crystal  space group  measured  functional  result
Mg4(CN2)3Cl2  P-3m1  -  r2SCAN+rVV10  density ρ 2.47 g/cm3; formation energy with respect to competing phases 27 meV atom⁻¹; cohesive energy (E_coh) 5.17 eV per atom
LiB26N26  P-1, #2  -  r2SCAN+D4  density ρ 2.34 g/cm3; formation energy with respect to competing phases 32 meV atom⁻¹
Dy3NiPd  C2/m, #12  -  r2SCAN  density ρ 9.39 g/cm3; formation energy with respect to competing phases -1 meV atom⁻¹; DOS(EF) 0.67 per eV per atom
WCl2F2  Immm  -  r2SCAN+rVV10  density ρ 5.46 g/cm3; cohesive energy (E_coh) 4.40 eV per atom
LaSmAl2O6  Pmn21  -  r2SCAN  density ρ 6.83 g/cm3
CdAl2O4  R3m, #160  -  r2SCAN  density ρ 5.05 g/cm3; cohesive energy (E_coh) 5.44 eV per atom
Al2SbAs  C2, #5  -  r2SCAN+rVV10  density ρ 4.04 g/cm3; formation energy with respect to competing phases 21 meV atom⁻¹; cohesive energy (E_coh) 3.74 eV per atom
Cu2GaAlS4  I-4  -  r2SCAN  density ρ 3.96 g/cm3; formation energy with respect to competing phases 1 meV atom⁻¹; cohesive energy (E_coh) 4.09 eV per atom
NiAs-type BaO  P63/mmc  BaO (rock salt, Fm-3m): density 5.992 g/cm³ (298 K, X-ray density)  PBEsol  density ρ 6.41 g/cm3; formation energy with respect to competing phases -460 meV atom⁻¹
Mg2Sc2Ti5O2N7  I4/mmm, #139  -  r2SCAN+rVV10  density ρ 4.77 g/cm3; formation energy with respect to competing phases 36 meV atom⁻¹; cohesive energy (E_coh) 6.48 eV per atom; DOS(EF) 0.23 per eV per atom
Ti3InB  Pm-3m  -  r2SCAN  density ρ 5.54 g/cm3; formation energy with respect to competing phases 21 meV atom⁻¹; cohesive energy (E_coh) 5.00 eV per atom; DOS(EF) 0.29 per eV per atom
NbVO5  P4/n, #85  -  SCAN  density ρ 4.07 g/cm3